Within r2SCAN, orthorhombic Au₃Lu (100) in Pmmn (thickness t = 4.9 Å) is found to have a surface energy of 0.94 J m-2.
Within r2SCAN, cubic Al₂AgCo in Fm3̄m is found to have an average volume per atom of 13.6 Å³/atom.